Computed values

[r²SCAN] YTa(PO4)2(SO4) (No. 9): electric field gradient (EFG) Vzz at sulfur nuclei = -2.82 ×10²¹ V/m², electric field gradient asymmetry η at the sulfur nucleus = 0.34, magnitude of e²qQ/h at the S site = 4.73 MHz, highest NQR transition frequency for S = 2.41 MHz
[r2SCAN+rVV10] C6H8N2O4 (No. 14): electric field gradient (EFG) Vzz at nitrogen nuclei = -9.04 ×10²¹ V/m², electric field gradient asymmetry η at the nitrogen nucleus = 0.48, magnitude of e²qQ/h at the N site = 4.47 MHz, highest NQR transition frequency for N = 3.88 MHz
[r²SCAN] YHfCoAs2 (No. 186): electric field gradient (EFG) Vzz at yttrium nuclei = -0.89 ×10²¹ V/m², electric field gradient asymmetry η at the yttrium nucleus = 0.00, electric field gradient (EFG) Vzz at hafnium nuclei = 6.79 ×10²¹ V/m², electric field gradient asymmetry η at the hafnium nucleus = 0.00, magnitude of e²qQ/h at the Hf site = 553 MHz, highest NQR transition frequency for Hf = 119 MHz
[r2SCAN+rVV10] NaLiTeCl6 (No. 163): electric field gradient (EFG) Vzz at sodium nuclei = -0.073 ×10²¹ V/m², electric field gradient asymmetry η at the sodium nucleus = 0.00, magnitude of e²qQ/h at the Na site = 0.182 MHz, highest NQR transition frequency for Na = 0.091 MHz, electric field gradient (EFG) Vzz at lithium nuclei = 0.00 ×10²¹ V/m², electric field gradient (EFG) Vzz at tellurium nuclei = -0.176 ×10²¹ V/m²
[r²SCAN] Sr(OH)2 (No. 62): electric field gradient (EFG) Vzz at strontium nuclei = 2.29 ×10²¹ V/m², electric field gradient asymmetry η at the strontium nucleus = 0.25, magnitude of e²qQ/h at the Sr site = 16.9 MHz, highest NQR transition frequency for Sr = 2.80 MHz
[r²SCAN] Na3RhPu3S8 (R-3m): electric field gradient (EFG) Vzz at sodium nuclei = -0.39 ×10²¹ V/m², electric field gradient asymmetry η at the sodium nucleus = 0.70, magnitude of e²qQ/h at the Na site = 0.980 MHz, highest NQR transition frequency for Na = 0.529 MHz, electric field gradient (EFG) Vzz at rhodium nuclei = -3.84 ×10²¹ V/m², electric field gradient asymmetry η at the rhodium nucleus = 0.00
[r2SCAN+U] MnFe(PO4)2 (No. 31): electric field gradient (EFG) Vzz at manganese nuclei = 3.10 ×10²¹ V/m², electric field gradient asymmetry η at the manganese nucleus = 0.55, magnitude of e²qQ/h at the Mn site = 24.7 MHz, highest NQR transition frequency for Mn = 7.04 MHz, electric field gradient (EFG) Vzz at iron nuclei = -8.88 ×10²¹ V/m², electric field gradient asymmetry η at the iron nucleus = 0.56
[r²SCAN] YB12 (Fm-3m): electric field gradient (EFG) Vzz at yttrium nuclei = 0.00 ×10²¹ V/m², electric field gradient (EFG) Vzz at boron nuclei = 1.13 ×10²¹ V/m², electric field gradient asymmetry η at the boron nucleus = 0.91, magnitude of e²qQ/h at the B site = 1.11 MHz, highest NQR transition frequency for B = 0.625 MHz